First-principles data

With DFT-r2SCAN, we obtain for the (11-20) surface of SrMnTeO6 (space group P312) (10.2 Å film) a magnetic moment of 0.33 μB/atom.

Calculations on Nb4MnFe5Al2 (space group Amm2) with DFT-PBEsol yield a magnetic moment of 0.69 μB/atom.